Simulation summary

According to r²SCAN, W_Ga-F complex near the a-Al2O3/a-InGaZnO4 interface (0.5 Å from interface 1 on the amorphous InGaZnO4 side) (remark: one site in one model; includes a wider rearrangement of the stack; not checked against measurements) has a reaction energy of passivation with F2 as the atomic reservoir, E_F at midgap of amorphous InGaZnO4 (negative if exothermic) of -2.56 eV and an energy of reaction for passivation from HF with 1/2 H2 given off, Fermi energy at midgap of amorphous InGaZnO4 (negative = exothermic) of 0.26 eV.
At the HSE level, V_O–F complex near the a-SiO2/a-InGaZnO4 interface (1.2 Å from interface 2 on the amorphous InGaZnO4 side) (remark: one site in one model; includes a wider rearrangement of the stack; a lower structure may be missing; not checked against measurements) shows a reaction energy of passivation with F2 as the atomic reservoir, E_F at midgap of amorphous InGaZnO4 (negative if exothermic) of -3.64 eV and an energy of reaction for passivation from HF with 1/2 H2 given off, Fermi energy at midgap of amorphous InGaZnO4 (negative = exothermic) of -0.73 eV.